Computed values

GAM run on monoclinic RhPdLa₂ (space group No. 6) (remark: doubtful: it relaxed to a cell whose proportions differ from the given one's by over 8%) finished: near-Fermi-level density of states (DOS, window half-width ≈ 0.4 eV) = 0.860 states/eV per atom
r²SCAN run on tetragonal Pd₄RhTi₅ (space group No. 123), point defect W_Ti (site 3 of 3), substitution level 1/20 finished: near-Fermi-level density of states (DOS, window half-width ≈ 0.4 eV) = 1.094 states/eV per atom
GGA-PBEsol run on Nb3Mo5CN7 (space group Pm), neutral Nb-on-Mo antisite (site 1 of 5), 32-atom cell finished: near-Fermi-level density of states (DOS, window half-width ≈ 0.4 eV) = 0.291 states/eV per atom
HSEsol run on tetragonal PtCaN (space group No. 131), neutral point defect Nᵢ, 24-site supercell finished: near-Fermi-level density of states (DOS, window half-width ≈ 0.4 eV) = 0.260 states/eV per atom
HSE run on hexagonal GaNbTiC (space group No. 187), neutral point defect Cᵢ, 32-site supercell finished: near-Fermi-level density of states (DOS, window half-width ≈ 0.4 eV) = 0.242 states/eV per atom
r²SCAN+SOC run on monoclinic Zr₈N₂O₃ (space group No. 12), point defect Hf_Zr (next to 1 N and 3 O), substitution level 1/16 finished: near-Fermi-level density of states (DOS, window half-width ≈ 0.4 eV) = 0.396 states/eV per atom
HSEsol run on monoclinic HgSn₂Pb₃Te₆ (space group No. 6), point defect Sb_Te (next to 5 Pb and 1 Sn), substitution level 1/12 (remark: doubtful: the cells may differ in a second way, such as a distortion that only some of them made, so their differences needn't come from the stated change) finished: near-Fermi-level density of states (DOS, window half-width ≈ 0.4 eV) = 0.274 states/eV per atom
GGA-PBEsol run on tetragonal Zn₂Ru₂YC (space group No. 123), neutral point defect V_Y, 24-site supercell finished: near-Fermi-level density of states (DOS, window half-width ≈ 0.4 eV) = 0.510 states/eV per atom
HSE03+SOC run on hexagonal V₅P₃ (space group No. 193), point defect Sb_P, substitution level 1/12 finished: near-Fermi-level density of states (DOS, window half-width ≈ 0.4 eV) = 0.644 states/eV per atom
r²SCAN+SOC run on orthorhombic PdPtLa₂Mg₄ (space group No. 38) finished: near-Fermi-level density of states (DOS, window half-width ≈ 0.4 eV) = 0.540 states/eV per atom
GGA-PBEsol run on monoclinic SnGe₈C (space group No. 8) finished: near-Fermi-level density of states (DOS, window half-width ≈ 0.4 eV) = 0.142 states/eV per atom
v2-sregTM run on hexagonal ZrHfCSb (space group No. 186), neutral point defect Cᵢ, 32-site supercell finished: near-Fermi-level density of states (DOS, window half-width ≈ 0.4 eV) = 0.435 states/eV per atom
r²SCAN+SOC run on cubic Ir₇Ta (space group No. 225) finished: near-Fermi-level density of states (DOS, window half-width ≈ 0.4 eV) = 0.717 states/eV per atom
HSEsol run on rhombohedral Bi₃La₈Te₄Se (space group No. 166) finished: near-Fermi-level density of states (DOS, window half-width ≈ 0.4 eV) = 0.435 states/eV per atom
r²SCAN run on monoclinic Al₃MoTi₄ (space group No. 8), neutral point defect Mo_Al (next to 4 Al, 2 Mo and 6 Ti), 32-site supercell finished: near-Fermi-level density of states (DOS, window half-width ≈ 0.4 eV) = 0.799 states/eV per atom
optB88-vdW run on tetragonal Ga₂Ru₂Sc (space group No. 127) finished: near-Fermi-level density of states (DOS, window half-width ≈ 0.4 eV) = 0.413 states/eV per atom
BLYP run on tetragonal Ga₂InAg (space group No. 123), neutral point defect Ag_In, 32-site supercell finished: near-Fermi-level density of states (DOS, window half-width ≈ 0.4 eV) = 0.383 states/eV per atom
HSE run on tetragonal SnCrO₄ (space group No. 119), neutral point defect Crᵢ, 30-site supercell finished: near-Fermi-level density of states (DOS, window half-width ≈ 0.4 eV) = 0.061 states/eV per atom, spin polarization P close to the Fermi level = 100 %, total spin magnetic moment of the cell = 16 Bohr magnetons, largest on-site spin moment = 2.479 Bohr magnetons
GGA-PBEsol run on SrAuSi (space group P-6m2), Ga substituting for Si, 1 in 8 finished: near-Fermi-level density of states (DOS, window half-width ≈ 0.4 eV) = 0.569 states/eV per atom
optB88-vdW run on Mo2C (space group P-31m), Au substituting for Mo, 1 in 18 finished: near-Fermi-level density of states (DOS, window half-width ≈ 0.4 eV) = 0.609 states/eV per atom
SOGGA run on IrNiSi (space group F-43m) finished: near-Fermi-level density of states (DOS, window half-width ≈ 0.4 eV) = 0.408 states/eV per atom
DFT-LDA run on Nb4NiAs (space group P4/mcc), Ta substituting for Nb, 1 in 16 finished: near-Fermi-level density of states (DOS, window half-width ≈ 0.4 eV) = 0.881 states/eV per atom
r²SCAN run on blue gold (In₂Au), point defect Ti_Au, substitution level 1/8 finished: near-Fermi-level density of states (DOS, window half-width ≈ 0.4 eV) = 0.421 states/eV per atom
DFT-LDA run on orthorhombic Si₄CGe₃ (space group No. 25), point defect Bi_Si (site 8 of 8), x_Bi = 12.5% finished: near-Fermi-level density of states (DOS, window half-width ≈ 0.4 eV) = 0.216 states/eV per atom
HSE03 run on Rh3Zn2Al (space group Cmmm), neutral Al vacancy, 36-atom cell finished: near-Fermi-level density of states (DOS, window half-width ≈ 0.4 eV) = 0.367 states/eV per atom
r²SCAN run on orthorhombic Ga₃Pt₄Ba₂Sb (space group No. 21), point defect La_Ba, substitution level 1/6 finished: near-Fermi-level density of states (DOS, window half-width ≈ 0.4 eV) = 0.383 states/eV per atom
r²SCAN+rVV10 run on trigonal Al₂W₃Zr₃C₄ (space group No. 156) finished: near-Fermi-level density of states (DOS, window half-width ≈ 0.4 eV) = 0.399 states/eV per atom
MS1 run on rhombohedral Sc₂SbS (space group No. 160), neutral point defect V_Sc (site 2 of 2), 28-site supercell finished: near-Fermi-level density of states (DOS, window half-width ≈ 0.4 eV) = 0.543 states/eV per atom
HSE run on monoclinic AuLa₄Br₅ (space group No. 12), point defect Te_Br (site 2 of 3), substitution level 1/15 finished: near-Fermi-level density of states (DOS, window half-width ≈ 0.4 eV) = 0.335 states/eV per atom
DFT-LDA run on tetragonal Pt₅TiP (space group No. 123), point defect Cl_P, substitution level 1/4 finished: near-Fermi-level density of states (DOS, window half-width ≈ 0.4 eV) = 0.536 states/eV per atom
HISS run on orthorhombic Ta₂Si (space group No. 62), neutral point defect V_Si, 24-site supercell finished: near-Fermi-level density of states (DOS, window half-width ≈ 0.4 eV) = 0.317 states/eV per atom
r²SCAN run on BaSrPtZn (space group R3m), K substituting for Sr, 1 in 7 finished: near-Fermi-level density of states (DOS, window half-width ≈ 0.4 eV) = 0.666 states/eV per atom